DFT results

With PBEsol, we obtain for SrMnSnSb (space group Cmcm) a DOS near EF (about ±0.4 eV) of 0.565 states/eV per atom, a spin polarisation in the vicinity of the Fermi level of -15.38 %, a Voigt–Reuss–Hill shear modulus of 17.57 GPa, a Hill Young's modulus EH of 47.43 GPa, a frequency of the highest optical mode at Γ in the computed cell of 243.3 cm-1 and a maximum atom-resolved spin moment of 2.827 μ_B.

With rVV10, we obtain for YLu2F3Br6 (space group No. 12) (-1% uniaxial strain along [001]) a calculated bandgap of 3.40 eV.

Calculations on TaIrNi (space group No. 194) with PET-OMat-S (machine-learned potential) yield a mean atomic volume of 14.3 A^3/atom.

With PBEsol, we obtain for MgZn5Te6 (space group No. 156) a single-crystal elastic constant C13 of 26.87 GPa, a single-crystal elastic constant C33 of 93.20 GPa, a single-crystal elastic constant C44 of 15.75 GPa, a Poisson's ratio (Voigt–Reuss–Hill average) of 0.311, a polycrystalline P-wave velocity of 3.713 km/s and a S-wave velocity of the polycrystalline material of 1.943 km/s.

Calculations on TaRu5Si4 (space group No. 123) (+0.75% biaxial strain in the (110) plane) with r2SCAN yield a lowest ω_opt(Γ) (< 0 if imaginary) of 13.79 cm-1.

Calculations on PdPtSn2S8 (space group P-1) (+3.6% biaxial strain in the (100) plane) with rev-vdW-DF2 yield an energy relative to the unstrained structure of 26.34 meV atom⁻¹ and a direction-averaged in-plane stress σip (positive for tension) of 5.340 GPa.

With r2SCAN, we obtain for BaRhAsO6 (space group No. 149) a CBM effective mass of 2.61 m₀.

With PBEsol, we obtain for Cs4KRb3Te4 (space group No. 215) a Voigt–Reuss–Hill shear modulus of 4.64 GPa, a Hill Young's modulus EH of 12.33 GPa, a frequency of the highest optical mode at Γ in the computed cell of 88.20 cm-1, a mixing energy relative to CsRbTe and CsKTe in the F-43m structure of 0.317 meV atom⁻¹, a Poisson's ratio (Voigt–Reuss–Hill average) of 0.330 and a polycrystalline P-wave velocity of 2.285 km/s.

Calculations on ZrMo3Ge2 (space group No. 107) with PBEsol yield a c-axis resistivity–mean free path product of 19.67 10⁻¹⁶ Ω m².

Calculations on Sr2PtCo3 (space group No. 166) with MACE-MPA-0 (machine-learned potential) yield a mean atomic volume of 18.1 A^3/atom.

With LDA, we obtain for KTiF2Cl2 (space group P4/mmm) a magnetic moment per atom of 0.17 μB per atom.

With MACE-MPA-0 (machine-learned potential), we obtain for YGa4AlAs6 (space group No. 156) a Voigt–Reuss–Hill shear modulus of 11.77 GPa, a Hill Young's modulus EH of 33.17 GPa, a single-crystal elastic constant C11 of 93.78 GPa, a single-crystal elastic constant C12 of 43.41 GPa, a single-crystal elastic constant C13 of 36.71 GPa and a single-crystal elastic constant C33 of 134.4 GPa.

With vdW-DF3-opt2, we obtain for rhombohedral Sb (space group R-3m) (+1% biaxial strain in the (11-20) plane) an energy relative to the unstrained structure of 1.296 meV atom⁻¹ and a direction-averaged in-plane stress σip (positive for tension) of 0.692 GPa.

Calculations on Ga3PSb2 (space group P3m1) with PBEsol yield an enthalpy of formation of -0.15 eV per atom.

With HSE06, we obtain for Mn4InAl (space group No. 65) (remark: doubtful: it relaxed to a cell whose proportions differ from the given one's by over 8%) a mean atomic volume of 12.4 A^3/atom.

With PBEsol, we obtain for NbRuSi (space group No. 187) (+3% biaxial strain in the (10-10) plane) a calculated bandgap of 0.00 eV. Experimentally, unstrained NbRuSi (TiFeSi type, oI36, Ima2) has a band gap of 0 eV (a metal, no gap).